First-principles data

AlBNP in No. 156, -1% uniaxial strain parallel to [11-20] | rSCAN | conduction-band effective mass: 0.42 m₀
NiHfGe in No. 216 | PBEsol+SOC | conduction-band effective mass: 0.61 m₀
cubic boron arsenide, biaxially strained by +1.6% in the (111) plane | optB88-vdW | conduction-band effective mass: 0.31 m₀
AlGaBP3 in No. 156 | PBE+D3 | conduction-band effective mass: 0.43 m₀
zinc-blende SiGe in F-43m, -1.5% biaxial strain in the (001) plane | PBE | conduction-band effective mass: 0.27 m₀
zinc-blende BP in F-43m, at 8 GPa | PBE+D4 | conduction-band effective mass: 0.30 m₀; vs measured: BP (zincblende, F-43m) at ambient pressure: electron mass 0.67 m_e (300 K)
Be2CaSb2 in No. 164 | r2SCAN+D3(BJ) | conduction-band effective mass: 0.33 m₀
InNaSe2 in No. 166 | PBEsol | conduction-band effective mass: 0.34 m₀
half-Heusler NiScSb, under 7.5 GPa | r²SCAN | conduction-band effective mass: 0.78 m₀
GaBNP in No. 156, +3.6% biaxial strain parallel to (0001), zero out-of-plane strain | TPSS (remark: doubtful: the gap is so narrow that the bands may be inverted) | conduction-band effective mass: 0.20 m₀
ordered AlP0.5Sb0.5 in No. 156, under 1 GPa | PBE (remark: doubtful: the gap is so narrow that the bands may be inverted) | conduction-band effective mass: 0.17 m₀
calcite-type AlBO3 in R-3c | PBEsol | conduction-band effective mass: 0.93 m₀
rutile-type silica, under 16 GPa | LDA | conduction-band effective mass: 0.50 m₀; vs measured: SiO2 (amorphous): electron mass 0.5 m_e (film, tunnelling effective mass, thermally grown thin oxide, Fowler-Nordheim tunnelling)
antifluorite sodium selenide, under 1 GPa | PBEsol+SOC | conduction-band effective mass: 0.23 m₀
gallium phosphide, biaxially strained by -0.8% in the (001) plane | PBEsol | conduction-band effective mass: 0.30 m₀; vs measured: unstrained GaP (F-43m): electron mass 0.34 m_e (minimum on [100] axis, liquid-helium temperature)
NaCl-type strontium selenide, -2.4% uniaxial strain parallel to [110] | revPBE (remark: doubtful) | conduction-band effective mass: 0.41 m₀